Q: What does r²SCAN+rVV10 give for a surface N atom (bonded to 3 H and Ga; donating 2 H bonds to N, donating an H bond to O; 0.1 Å below the adsorbate-free surface's top heavy atom) beside reacted HCOOH (split into CHO2 (with no bond to the surface) and H (on N)) on GaN(0001) with NH$_{2}$ (θ = 3/4) and NH$_{3}$ (θ = 1/4) coadsorbed on separate top-layer Ga atoms (θ = 0.95 nm⁻²) (remark: the slab has an unscreened polarization field; other products may be lower)?
A: The d$_{min}$(N–H) is 1.02 Å, the longest N–H bond length is 1.05 Å, the bond distance R(N–Ga) is 1.97 Å, the d$_{min}$(H···N) as H-bond donor is 1.86 Å and the H···A contact length of the donated hydrogen bond (A = O) is 1.67 Å.

Task: estimate the r²SCAN+rVV10 result for an N atom (bonded to 2 H and C, and to Ti of the surface) of intact adsorbed aniline on clean anatase TiO$_{2}$(101) (θ = 0.86 nm⁻²).
Answer: d$_{min}$(N–H) 1.01 Å, longest N–H bond length 1.02 Å, bond distance R(N–C) 1.43 Å, nitrogen–titanium bond distance to the surface 2.34 Å and height above the topmost non-hydrogen atom of the adsorbate-free surface 1.4 Å